First-principles data

Within GGA-PBEsol, NpSi [P2_1/m] (remark: doubtful: this method may have relaxed the cell to another structure than the given one) is found to have a maximum first-shell Np–neighbour separation r_max of 3.085 angstrom.
neptunium disilicide (NpSi2) [C2/c] ((001)-plane biaxial strain: +4.5%) was studied in GGA-PBEsol, where its maximum first-shell Np–neighbour separation r_max equals 3.101 angstrom and its strain along the (001) plane normal equals -3.413 %.